Calculated properties

transition-state theory on optB88-vdW//r2SCAN+rVV10 predicts that the reaction Ru(EtCp)(NC4H4) → C11H12NRu* + H* (by C-H scission, on the surface's metal atoms; Ru(EtCp)(NC4H4) = (ethylcyclopentadienyl)(pyrrolyl)ruthenium) at a full inhibitor layer of acetylacetone (enol) (bound by Hacac → C5H7O2* + ½ H2; 3.4 per nm²) on clean TiN (100) facet (surface cell area 1.78 nm², p = 10 Pa) (remark: not checked against measurements; from a constrained structure, not a true saddle; with estimated vibrations) has a log10 of the fraction of impinging molecules that react at 250 °C of -45.9.